[r2SCAN+rVV10 shifted to the HSE06 gap] Os2CuF12 [P-1]: zero-frequency electronic refractive index = 1.73, optical dielectric constant = 3.00, real part of the complex refractive index at 589 nm = 1.78, double refraction at long wavelengths = 0.066, birefringence at a wavelength of 589 nm = 0.099, Abbe number (νd) = 16
[r2SCAN+rVV10 shifted to the HSE06 gap] C12H38CuN16O12 [P-1]: zero-frequency electronic refractive index = 1.68, optical dielectric constant = 2.83, real part of the complex refractive index at 589 nm = 1.72, double refraction at long wavelengths = 0.159, birefringence at a wavelength of 589 nm = 0.182, Abbe number (νd) = 26
[r2SCAN+U shifted to the HSE06 gap] PaCrSi2O8 [I-4m2]: zero-frequency electronic refractive index = 2.00, optical dielectric constant = 4.01, real part of the complex refractive index at 589 nm = 2.07, double refraction at long wavelengths = 0.007, birefringence at a wavelength of 589 nm = 0.032, Abbe number (νd) = 17
[r2SCAN shifted to the HSE06 gap+SOC] SrRbI2Br [P4/mmm]: zero-frequency electronic refractive index = 1.73, optical dielectric constant = 3.00, real part of the complex refractive index at 589 nm = 1.78, double refraction at long wavelengths = 0.025, birefringence at a wavelength of 589 nm = 0.030, Abbe number (νd) = 24
[r2SCAN+U+rVV10 shifted to the HSE06 gap] RhFeKCl6 [P312]: zero-frequency electronic refractive index = 1.90, optical dielectric constant = 3.63, real part of the complex refractive index at 589 nm = 1.99, double refraction at long wavelengths = 0.066, birefringence at a wavelength of 589 nm = 0.101, optical absorption edge at 1 μm⁻¹ (direct transitions only) = 2.64 eV
[r2SCAN shifted to the HSE06 gap] Na6GaF12 [R-3]: zero-frequency electronic refractive index = 1.44, optical dielectric constant = 2.07, real part of the complex refractive index at 589 nm = 1.47, double refraction at long wavelengths = 0.006, birefringence at a wavelength of 589 nm = 0.004, Abbe number (νd) = 16
[r2SCAN+U+rVV10 shifted to the HSE06 gap] PtMnI6 [P-31m]: zero-frequency electronic refractive index = 2.60, optical dielectric constant = 6.76, real part of the complex refractive index at 589 nm = 3.10, double refraction at long wavelengths = 0.010, birefringence at a wavelength of 589 nm = 0.210, optical absorption edge at 1 μm⁻¹ (direct transitions only) = 1.77 eV
[r2SCAN shifted to the HSE06 gap] CoSr2LiN2 [P42/mnm]: zero-frequency electronic refractive index = 2.52, optical dielectric constant = 6.36, real part of the complex refractive index at 589 nm = 3.17, double refraction at long wavelengths = 0.025, birefringence at a wavelength of 589 nm = 0.220, optical absorption edge at 1 μm⁻¹ (direct transitions only) = 1.72 eV
[r2SCAN shifted to the HSE06 gap+SOC] Bi2Sr5O2 [P4/mmm]: zero-frequency electronic refractive index = 2.81, optical dielectric constant = 7.90, real part of the complex refractive index at 589 nm = 2.99, double refraction at long wavelengths = 0.297, birefringence at a wavelength of 589 nm = 0.035, optical absorption edge at 1 μm⁻¹ (direct transitions only) = 0.86 eV
[r2SCAN+U shifted to the HSE06 gap] V4O7F5 [P1]: zero-frequency electronic refractive index = 2.13, optical dielectric constant = 4.52, real part of the complex refractive index at 589 nm = 2.36, double refraction at long wavelengths = 0.730, birefringence at a wavelength of 589 nm = 1.150, optical absorption edge at 1 μm⁻¹ (direct transitions only) = 2.57 eV
[r2SCAN shifted to the HSE06 gap] IrCu6O8Br [Fm-3m]: zero-frequency electronic refractive index = 2.63, optical dielectric constant = 6.93, real part of the complex refractive index at 589 nm = 2.94, optical absorption edge at 1 μm⁻¹ (direct transitions only) = 2.48 eV, calculated optical absorption onset relative to Eg = 0.02 eV, optical absorption edge at 10 μm⁻¹ (direct transitions only) = 2.88 eV
[r2SCAN shifted to the HSE06 gap] BiLiB2O5 [C2/c]: zero-frequency electronic refractive index = 1.84, optical dielectric constant = 3.39, real part of the complex refractive index at 589 nm = 1.88, double refraction at long wavelengths = 0.107, birefringence at a wavelength of 589 nm = 0.118, Abbe number (νd) = 34
[r2SCAN+U+rVV10 shifted to the HSE06 gap] VAgRb2Br6 [C2/m]: zero-frequency electronic refractive index = 1.91, optical dielectric constant = 3.64, real part of the complex refractive index at 589 nm = 2.13, double refraction at long wavelengths = 0.095, birefringence at a wavelength of 589 nm = 0.368, optical absorption edge at 1 μm⁻¹ (direct transitions only) = 2.10 eV
[r2SCAN+rVV10 shifted to the HSE06 gap] HgBiI [C2/m]: zero-frequency electronic refractive index = 3.30, optical dielectric constant = 10.9, real part of the complex refractive index at 589 nm = 3.95, double refraction at long wavelengths = 0.670, birefringence at a wavelength of 589 nm = 1.224, optical absorption edge at 1 μm⁻¹ (direct transitions only) = 1.08 eV
[r2SCAN+rVV10 shifted to the HSE06 gap] CuCeRaS3 [Cmcm]: zero-frequency electronic refractive index = 2.24, optical dielectric constant = 5.04, real part of the complex refractive index at 589 nm = 2.32, double refraction at long wavelengths = 0.084, birefringence at a wavelength of 589 nm = 0.104, optical absorption edge at 1 μm⁻¹ (direct transitions only) = 3.08 eV
[r2SCAN+rVV10 shifted to the HSE06 gap] ZrCaCl6 [P-31c]: zero-frequency electronic refractive index = 1.86, optical dielectric constant = 3.44, real part of the complex refractive index at 589 nm = 1.90, double refraction at long wavelengths = 0.005, birefringence at a wavelength of 589 nm = 0.006, Abbe number (νd) = 25
[r2SCAN+U shifted to the HSE06 gap] LaFe12O19 [P63/mmc]: zero-frequency electronic refractive index = 2.39, optical dielectric constant = 5.69, real part of the complex refractive index at 589 nm = 2.52, double refraction at long wavelengths = 0.099, birefringence at a wavelength of 589 nm = 0.186, optical absorption edge at 1 μm⁻¹ (direct transitions only) = 1.36 eV
[r2SCAN+rVV10 shifted to the HSE06 gap] beta-GeBr4: zero-frequency electronic refractive index = 1.87, optical dielectric constant = 3.50, real part of the complex refractive index at 589 nm = 1.92, double refraction at long wavelengths = 0.009, birefringence at a wavelength of 589 nm = 0.010, Abbe number (νd) = 24
[r2SCAN shifted to the HSE06 gap] EuVO4 [I41/amd]: zero-frequency electronic refractive index = 1.96, optical dielectric constant = 3.85, real part of the complex refractive index at 589 nm = 2.00, double refraction at long wavelengths = 0.180, birefringence at a wavelength of 589 nm = 0.206, Abbe number (νd) = 28
[r2SCAN shifted to the HSE06 gap] RuYSr2O6 [Fm-3m]: zero-frequency electronic refractive index = 2.21, optical dielectric constant = 4.86, real part of the complex refractive index at 589 nm = 2.35, optical absorption edge at 1 μm⁻¹ (direct transitions only) = 2.98 eV, calculated optical absorption onset relative to Eg = 0.86 eV, optical absorption edge at 10 μm⁻¹ (direct transitions only) = 3.08 eV
[r2SCAN+rVV10 shifted to the HSE06 gap] AgBr7 [P-1]: zero-frequency electronic refractive index = 2.49, optical dielectric constant = 6.21, real part of the complex refractive index at 589 nm = 2.92, double refraction at long wavelengths = 1.124, birefringence at a wavelength of 589 nm = 1.631, optical absorption edge at 1 μm⁻¹ (direct transitions only) = 2.37 eV
[r2SCAN+rVV10 shifted to the HSE06 gap] Ca3BaSe4 [P63/mmc]: zero-frequency electronic refractive index = 2.25, optical dielectric constant = 5.08, real part of the complex refractive index at 589 nm = 2.37, double refraction at long wavelengths = 0.036, birefringence at a wavelength of 589 nm = 0.055, Abbe number (νd) = 14
[r2SCAN shifted to the HSE06 gap] CrAgGeS3 [Cmcm]: zero-frequency electronic refractive index = 3.19, optical dielectric constant = 10.1, real part of the complex refractive index at 589 nm = 3.78, double refraction at long wavelengths = 0.098, birefringence at a wavelength of 589 nm = 0.244, optical absorption edge at 1 μm⁻¹ (direct transitions only) = 1.80 eV
[r2SCAN+rVV10 shifted to the HSE06 gap] Bi2IrS4Br [C2/m]: zero-frequency electronic refractive index = 3.11, optical dielectric constant = 9.69, real part of the complex refractive index at 589 nm = 3.63, double refraction at long wavelengths = 0.560, birefringence at a wavelength of 589 nm = 0.780, optical absorption edge at 1 μm⁻¹ (direct transitions only) = 2.24 eV